Computed values

compound & space group & theory & remark & mean altermagnetic splitting in HSE06 [eV] \\
\hline
F$_{4}$Tc & Cmce & a study of an altermagnet's splitting in HSE06 (with r2SCAN's k-mesh correction) & from a coarse k-mesh & 0.016 \\
CuF$_{6}$KPd & Pmmm & a test of r2SCAN's magnetic order (no splitting calculated) & - & 0.000 \\
MgMn4Se5 & Cmcm & a test of r2SCAN+rVV10's magnetic order (no splitting calculated) & - & 0.000 \\
BeCs$_{2}$Mn$_{2}$Te$_{4}$ & Ibam & a test of r2SCAN+rVV10's magnetic order (no splitting calculated) & - & 0.000 \\
K2OsCl4F2 & I4/mmm & a test of r2SCAN+rVV10's magnetic order (no splitting calculated) & - & 0.000 \\
NiO$_{4}$Te & Pnc2 & a study of an altermagnet's splitting in HSE06 (with r2SCAN+U's k-mesh correction) & - & 0.031 \\
RbVF4 & P4/mbm & a test of r2SCAN+U's magnetic order (no splitting calculated) & - & 0.000 \\
MnO$_{4}$Pt & I4$_{1}$md & a study of an altermagnet's splitting in HSE06 (with r2SCAN+U's k-mesh correction) & from a coarse k-mesh & 0.074 \\
FeMoF6 & Imma & a test of r2SCAN+U's magnetic order (no splitting calculated) & - & 0.000 \\
BeCoO$_{2}$ & Pna2$_{1}$ & a test of r2SCAN+U's magnetic order (no splitting calculated) & - & 0.000 \\
FeH$_{2}$MnO$_{4}$ & P2$_{1}$ & a test of r2SCAN+U's magnetic order (no splitting calculated) & - & 0.000 \\
FFeMoO$_{4}$ & C2/c & a study of an altermagnet's splitting in HSE06 (with PBE+U's k-mesh correction) & - & 0.037 \\
monoclinic Dy$_{2}$CoTiO$_{6}$ & P2$_{1}$/c, #14 & a test of r2SCAN's magnetic order (no splitting calculated) & - & 0.000 \\
Cl$_{4}$MgMn & Fdd2 & a study of an altermagnet's splitting in HSE06 (with r2SCAN+U's k-mesh correction) & - & 0.078 \\
hexagonal CoO & - & a test of r2SCAN+U's magnetic order (no splitting calculated) & - & 0.000 \\
Li$_{3}$MnO$_{4}$ & Pmn2$_{1}$ & a test of r2SCAN+U's magnetic order (no splitting calculated) & - & 0.000 \\